## pyrochlore manganese pyroantimonate
r²SCAN, with the LDA for the positron results
positron lifetime in the perfect crystal: 152 ps

## N3 Sc2 Y1 in C2/m, no. 12
DFT (r2SCAN) results
density: 4.89 g/cm³
energy above competing phases: 57 meV/atom
cohesive energy: 6.47 eV/atom

## Co8 Rh15 S32 Ti1 in R3m, no. 160
DFT (r2SCAN) results
formation energy: -0.66 eV per atom

## Pt2Bi3As in P21, no spin
DFT (r2SCAN) results
volume: 23.9 Å³ per atom